Calculated properties

| Formula | Space group | Case | Method | Remark | Result |
|---|---|---|---|---|---|
| single Al atom adsorbed on free-standing puckered GeSe monolayer | - | - | HSE06 hybrid DFT | the same atoms are lower as another defect; such values missed their lab check | transition level above valence band (+1/0) 1.09 eV; transition level below conduction band (+1/0) 0.81 eV; transition level relative to the vacuum level (+1/0) -4.02 eV; transition level above valence band (0/-1) 1.19 eV; transition level below conduction band (0/-1) 0.71 eV; transition level relative to the vacuum level (0/-1) -3.92 eV |
| amorphous InGaZnO4 with 6.9 OH per nm² | - | Ga atom (bonded to 3 N, and to O of the surface) of intact adsorbed Ga(NMe2)3, coverage 0.86 per nm² | HSE06 ΔSCF on r2SCAN+rVV10 geometries | its lab check passed, but had no case like this; one small patch, and a learned potential made the glass; the surface is metastable, as it has a lower form; its calibration, in a metal, may not carry over; a bond of the surface opens | core-level Ga 2p3/2 binding energy (from the vacuum level of the adsorbate-free surface, calibrated to one measured line) 1122.07 eV |
| α-Al2O3 | R-3c | Hf on Al's site next to Zr on Al's site, charge -1, spin 1/2, about C1 symmetry, nucleus: Al with 6 O at 1.74 to 2.06 Å, 3.33 Å from the atom with the most spin, mean of 2 alike | HSE06 hybrid DFT | - | quadrupole coupling eQVzz/h of ²⁷Al -10.2 MHz; field-gradient asymmetry η 0.26; net spin on the atom (in its Voronoi cell) 0.003 electrons; net s spin on the atom (in its PAW sphere) 0.002 electrons; net p spin on the atom (in its PAW sphere) 0.002 electrons; net d spin on the atom (in its PAW sphere) 0.001 electrons |
| (101) face of α-cristobalite (SiO₂) bearing 4.9 single silanols (≡Si–OH) per square nanometre | - | reaction O-InMe2* + H2Se → O-InMe(SeH)* + CH4 (co-reactant's ligand exchange; following O-H* + InMe3 → O-InMe2* + CH4; the grafted In is bonded to one O and one OH of the surface), calculated in a cell of 1.63 square nanometers | transition-state theory on HSE06-D3(BJ)//r2SCAN+rVV10 with a CCSD(T) cluster correction | r2SCAN+rVV10 missed its lab check on barriers | log10 of the rate of crossing the barrier in s⁻¹ (from the gas at 1 Torr, per free site, 100 °C) -5.0; log10 of the rate of crossing the barrier in s⁻¹ (from the gas at 1 Torr, per free site, 200 °C) -3.5; log10 of the rate of crossing the barrier in s⁻¹ (from the gas at 1 Torr, per free site, 300 °C) -2.6; log10 of the rate of crossing the barrier in s⁻¹ (from the gas at 1 Torr, per free site, 400 °C) -1.9; log10 of the rate constant of crossing the barrier in s⁻¹ (from the adsorbed state, 100 °C) -0.8; log10 of the rate constant of crossing the barrier in s⁻¹ (from the adsorbed state, 200 °C) 1.7 |
| uncovered (111) face of iridium | - | band of the Ir-H stretch of IrH bonded to 9 Ir (one mode per cell) at the reacting site after the step Pt(MeCp)Me3 → C9H15Pt* + H* (Pt(MeCp)Me3 dissociates at a C-H bond of the ring's methyl), cell covering 1.0 square nanometres | DFT (PBEsol) | not checked against measurements; the product may have lower forms | infrared intensity (per cell, field normal to the surface) 0.4 km/mol |
| gaseous YCl2(NHtBu)⁺ | - | doublet, rearranged, cation of: (tert-butylamido)dichloroyttrium | ωB97X-D3(BJ) | - | shortest Y-Cl distance 2.397 Å; Y-N distance 2.371 Å |
| an O vacancy in amorphous In-Hf oxide (In:Hf = 5:1) | - | mean over 3 sites with 2 In + 1 Hf around the O site, Fermi level at the conduction band minimum, against ½O2 | HSE06 hybrid DFT | a learned potential made the glass; not checked against measurements | formation energy (charge +2) 2.34 eV |
| gaseous Zr(OMe)3(OSiMe3) | - | name: trimethoxo(trimethylsiloxo)zirconium | ωB97X-D3(BJ) | - | zero-point energy 6.535 eV |
| protonolysis reaction Ta(CH₃O)(CH₃)₃Cl(g) + CH₃OH(g) → Ta(CH₃O)₂(CH₃)₃(g) + HCl(g) | - | - | ωB97M-V//ωB97X-D3(BJ) | - | Eckart tunneling factor at the highest transition state (100 °C) 1.2; Eckart tunneling factor at the highest transition state (200 °C) 1.1; Eckart tunneling factor at the highest transition state (300 °C) 1.1; Eckart tunneling factor at the highest transition state (400 °C) 1.1 |
| interstitial oxygen near the 4H-SiC(112̄0)/SiO₂ interface | - | 1.1 Å into the 4H-SiC from interface 2, bonded to 2 Si at charge 0, bonded to 2 Si at charge -2 | HISS | one site in one model; its rebonding leaves an atom further out short of a bond; the defect moves or rebonds away from this site; its depth differs with its charge; the same calculation in HSE06 missed its lab check | transition level above valence band of 4H-SiC (0/-1) 1.89 eV |
| a-Hf₀.₅Zr₀.₅O₂/a-SiO₂ stack | - | interstitial H (charge -1; 0.5 Å into the amorphous SiO2 from the interface; nearest its centre are H at 0.0 Å, Hf at 1.8 Å and O at 2.6 Å) in a stack | PBEsol on HSE06 geometries | atoms' shifts narrowly missed their lab check; one small model of the interface; includes a wider rearrangement of the stack | initial-state O 1s binding-energy shift caused by the defect (one atom 3.5 Å from the defect's centre) 0.08 eV; initial-state O 1s binding-energy shift caused by the defect (one atom 3.6 Å from the defect's centre) -0.08 eV; initial-state Si 2p binding-energy shift caused by the defect (one atom 3.6 Å from the defect's centre) -0.07 eV |
| the aqueous cleavage of the In-As bond of InCl2(H2O)-AsH2 (a cluster model of InAs) by OH⁻ | - | 3 further explicit waters, etchant at 1 mol/L, hydrolysis | LC-ωPBE-D3(BJ)/SMD//B3LYP-D4 | this method missed its lab check; in ωB97M-V/SMD it lies below a neighboring minimum, so is no barrier from that side; includes the metal's uptake of water; the metal may hold too few waters | Gibbs energy of the second transition state relative to the separated reactants (In-As breaks, 25 °C) 4.7 kJ/mol |
| Hf-O bond breaking by H₃PO₄(aq) in HfO₂ modeled as a Hf(OH)₂F-OHf(OH)₃ cluster | - | 3 addl. explicit H2O, 1 M etchant, alt. path (not lowest found), ligand association at the metal first | ωB97M-V/C-PCM//B3LYP-D4 | this method missed its lab check; the metal has fewer neighbors than in many solids, so may react far more easily than its film; the metal may hold too few waters; ωB97M-V's barriers on metals are below measured ones; forms with a further bridge, which can be much lower, were left out | Gibbs energy barrier at 25 °C (largest rise from the reactants or any minimum reached first) 78.8 kJ/mol |
| reaction Ti(CH3)Cl3* → Ti(CH2)Cl3* + H* on Al-terminated γ-TiAl(110) precovered with 8.8 Cl per nm² | - | 1.37 nm² of surface per periodic cell | harmonic transition-state theory on r2SCAN+rVV10//rev-vdW-DF2 | the same calculation in rev-vdW-DF2 missed its lab check on clean surfaces' barriers; the surface itself rearranges; the layer rearranges into a lower form than its reference; an adsorbed state may be short-lived; the layer has a lower arrangement that the search missed; counts from the reactant's rearranged layer; the search may have missed a lower arrangement of the layer; may include a further rebuilding of the surface; the layer is metastable; the slab's lower magnetic state isn't used; may be too fast, as any rise to the separated fragments isn't counted | log10 of the forward rate constant in s⁻¹ (200 °C) -0.1; log10 of the forward rate constant in s⁻¹ (300 °C) 2.0; log10 of the forward rate constant in s⁻¹ (400 °C) 3.5 |
| C replacing O, with added H, close to the interface of the a-SiO₂/a-InGaZnO₄ heterostructure, model no. 2 | - | 1.9 angstroms inside the InGaZnO₄ (amorphous) from interface 1 | HSE06 hybrid DFT | one site in one model; its depth differs with its charge | net spin moment (charge state -1) 0.00 μB |
| amorphous multicomponent oxide with In, Ga and Zn cations in a mole ratio of 5:1:6 | - | Zn atom (neighbours O at 1.94, 2.00 and 2.01 Å; H at 1.73 Å; nearest metal Zn at 2.99 Å; 1.73 Å from the defect) at an O vacancy holding two H (charge 0; as two H on metals; the missing O was bonded to 4 Zn; nearest metals Zn at 1.9 Å, Zn at 1.9 Å, Zn at 1.9 Å, Zn at 2.2 Å and Ga at 3.5 Å) | HSE06 on r2SCAN geometries | such values missed their lab check; a learned potential made the glass | quadrupole coupling C_Q of ⁶⁷Zn -13.4 MHz; field-gradient asymmetry η 0.35 |
| amorphous Ga-Zn oxide (Ga:Zn = 5:1) | - | Ga atom (bonded to 4 O; 3.25 Å from the defect) at interstitial H (charge -1; as a hydroxyl; nearest metals Ga at 2.5 Å, Zn at 2.6 Å, Ga at 2.7 Å, Zn at 2.8 Å and Ga at 3.0 Å) | LAK on r2SCAN geometries | such values missed their lab check; a learned potential made the glass; metals trap two of the electrons | quadrupole coupling C_Q of ⁷¹Ga 12.7 MHz |
| tetragonal SrTiO₃(001) (TiO₂ termination), clean at the outset, carrying 0.8 adsorbed HBr per nm² | - | reaction HBr(g) → HBr(surface, split or whole), simulation cell with a 1.21 nm² cross-section parallel to the surface | r2SCAN+rVV10 | not checked against measurements | mean reaction energy (from zero up to this coverage) -2.00 eV |
| Ni(iPr-dad)2 adsorbed on Ni(111) | - | iPr-dad: 1,4-diisopropyl-1,4-diazabutadiene | optB88-vdW//rev-vdW-DF2 | the same calculation in rev-vdW-DF2 missed its lab check | adsorption energy (negative if bound) -3.04 eV |
| wurtzite ZnO | P6₃mc, no. 186 | defect pair of a fluorine substitutional on oxygen and the zinc vacancy, spin magnetic moments of 1 and 0 μB in charge states 0 and -1, respectively | HSE06 + one-dimensional multiphonon theory | such values missed their lab check badly, and real capture can be far faster | direct multiphonon capture cross-section at 300 K (electron capture at charge 0) 8.4e-19 cm²; direct multiphonon capture cross-section at 150 K (electron capture at charge 0) 1.6e-19 cm²; direct multiphonon capture cross-section at 450 K (electron capture at charge 0) 2.6e-18 cm²; direct multiphonon capture coefficient at 300 K (electron capture at charge 0) 2e-11 cm³/s; activation energy of the capture cross-section near 300 K (electron capture at charge 0) 0.07 eV |
| aqueous [Ga(C9H6NO)(H2O)4]²⁺ | - | octahedral, singlet, ligand bound by 1 phenolic O and 1 ring N; ligand, in any protonation state: 8-hydroxyquinolinate | B3LYP-D4/C-PCM with 12 explicit outer waters | - | mean bond length from Ga to the ligand's phenolic O 1.992 Å; mean bond length from Ga to the ligand's ring N 2.045 Å; mean bond length from Ga to water 2.008 Å; number of hydrogen bonds donated to the outer waters 8; number of hydrogen bonds accepted from the outer waters 2 |
| TiSi₂ | Cmcm, no. 63 | unsupported Ø 1.04 nm nanowire with [100] axial orientation, made, longitudinal transport at 300 K, one 21-atom Ti₇Si₁₄ unit per period, from projections onto atom-centered spheres | r2SCAN meta-GGA | - | share of the ballistic conductance (on the undercoordinated atoms) 84.0 % |
| rutile GeO₂ | P4₂/mnm, no. 136 | erbium substitutional on germanium, growth conditions chosen to minimise the dopant's formation energy, chemical potentials of -8.49 eV (Er) and -3.25 eV (Ge) referenced to the elements | r2SCAN with HSE06 band edges | the guest's 4f shell is frozen; not checked against measurements | formation energy with Fermi level at valence band top (charge -1) 5.26 eV; formation energy with Fermi level in mid gap 3.38 eV |
| Nb₄N₃ | I4/mmm, no. 139 | osmium diffusing by the vacancy mechanism, Nb sublattice, paired with V_Nb, rich limits at the elemental references or the onset of spontaneous vacancy formation, other compounds not considered | RPBE on r2SCAN geometries | the same calculation in r2SCAN missed its lab check; diffusion in real samples may be far faster | activation energy of diffusion with equilibrium vacancies (Nb-rich) 4.27 eV; activation energy of diffusion with equilibrium vacancies (N-rich) 2.90 eV |
| anatase TiO2 | I41/amd | vanadium (V, which isn't a vacancy) on Ti's site, charge 0, spin 1/2, about Cs symmetry, nucleus: O with 1 V at 1.77 Å and 2 Ti at 2.05 to 2.07 Å, 1.77 Å from the atom with the most spin | HSE06 hybrid DFT | - | net p spin on the atom (in its PAW sphere) -0.040 electrons |
| Ru substituting for Co at the Σ5 (310)[001] symmetric tilt grain boundary in fluorite CoSi2 | - | substituting on the most compressed Co site, one solute atom per 0.89 nm² | r2SCAN meta-GGA | not checked against measurements | segregation energy from a substitutional site in bulk CoSi2 (negative if bound) -0.13 eV |
| t-HfO₂ (P42/nmc) co-doped on the anion sublattice with 3.12% N and 3.12% H | - | fully relaxed Hf₃₂O₆₀N₂H₂ supercell | r2SCAN+rVV10 | - | mean Born effective charge of Hf 5.25 e; mean Born effective charge of O -2.66 e; mean Born effective charge of H -0.94 e; mean Born effective charge of N -3.32 e |
| interstitial Ni in amorphous HfAl₂O₅ | - | charge q = -1, EF − E_VBM = Eg/2, mean of the per-cell minimum-energy sites | DD-PBE0 on r2SCAN geometries | not checked against measurements; a learned potential made the glass; the glass settled further in some cells | solution energy (against a free Ni atom) 0.08 eV |
| ordered Hf₀.₅Zr₀.₅O₂ | Pc, no. 7 | defect pair of a tantalum substitutional on hafnium and the oxygen vacancy, polar o-phase, (001) planes stacked Hf/Zr/Hf/Zr, q = 0, spin state S = 1/2, O site with a first shell of 2 Hf + 2 Zr at d_avg = 2.19 Å, local symmetry ~C1 | r2SCAN on HSE06 geometries | - | net spin on all the Hf atoms 0.05 electrons; net spin on all the O atoms 0.25 electrons; net spin on all the Ta atoms 0.54 electrons; net spin on all the Zr atoms 0.16 electrons |
| bare Mo(110) | - | band of the Mo-O stretch of O bonded to Mo (one mode per cell) at the reacting site after the step MoOCl4 → MoOCl3* + Cl*, 1.1 nm² cell | rev-vdW-DF2 | such values missed their lab check in r2SCAN+rVV10; the product may have lower forms | harmonic wavenumber 913 cm-1 |
| amorphous In-Ga-Zn oxide (In:Ga:Zn = 4:2:3) | - | Ga atom (bonded to 4 O; 2.54 Å from the defect) at an O vacancy (charge +2; the missing O was bonded to 2 In, 1 Ga and 1 Zn; nearest metals In at 2.1 Å, Zn at 2.3 Å, Ga at 2.5 Å, In at 2.7 Å and In at 3.4 Å) | r2SCAN meta-GGA | such values missed their lab check; a learned potential made the glass | quadrupole coupling C_Q of ⁷¹Ga -28.0 MHz; field-gradient asymmetry η 0.59 |
| additional B atom in a-Ta₄N₅ | - | in one cell, at the most stable site, with nearby atoms N 1.44, N 1.44, N 1.47, Ta 2.55, Ta 2.56, Ta 2.77, Ta 2.85, Ta 3.01 Å away, without zero-point energy | PBEsol on rescaled r2SCAN geometries | not checked against measurements; a most stable site has a host atom moved to another place, and a lower one may have been missed; a learned potential made the glass | solution energy at the most stable site (per atom, from α-rhombohedral B) -0.85 eV |